DFT results

* Ag2ZnSiS4 (Pc), +1.5% uniaxial strain along [001], other dimensions held: HSE electron band mass 0.23 m_0
* HfSe2 (R-3m): HSE06+D3(BJ) computed energy band gap 1.04 eV; vs measured: HfSe2 (phase not stated): band gap = 1.13 eV (single crystal, 298 K, indirect, E perpendicular to c, optical transmission)
* Fe4Co2PdNi (P4mm), at 6 GPa: r²SCAN computed energy band gap 0.00 eV
* MnGeSe4 (C2/m), magnetic moments reversed on every other (001) plane: HSE total magnetic moment per atom 0.00 μ_B/atom
* Ru2In3Pb (Fmmm): r²SCAN cell parameter a 6.176 angstrom, cell parameter along the b axis 9.149 angstrom, lattice parameter c 9.178 angstrom, D_calc 9.655 g cm⁻³, ⟨dNN⟩ 2.762 angstrom
* AuCu5 (P21/m), on the lattice of AuZn5: r²SCAN electronic density of states near the Fermi level (within about 0.4 eV) 0.316 states/eV per atom
* InSb3STe5 (Cm): r2SCAN+rVV10 (remark: doubtful) harmonic average of the effective mass of holes over crystal directions 0.253 m_0
* Mo2W5 (R-3m): EAM (force field) shear modulus (VRH average) 147.5 GPa, Hill-averaged Young's modulus 379.1 GPa, single-crystal elastic constant C11 488.7 GPa, single-crystal elastic constant C12 195.0 GPa, single-crystal elastic constant C13 197.0 GPa, single-crystal elastic constant C33 489.2 GPa
* MnFe2Co4Pt2 (P3m1), ε_biax = -1% in the (0001) plane: HISS (remark: doubtful: the cells may be in different spin or electronic states, so their differences needn't come from the stated change) total magnetic moment per atom 2.03 μ_B/atom
* WSe2 (P-6m2): HSEsol computed energy band gap 1.57 eV; vs measured: WSe2 (phase not stated): band gap = 1.2 eV (indirect, bulk, p-type)
* Y2In2SeS5 (Cm): rev-vdW-DF2 volume 25.9 A^3/atom
* KLiTlSb (R3m): RPA@r2SCAN (remark: doubtful: it includes the strain energy of another functional's geometry) ΔEf -0.42 eV per atom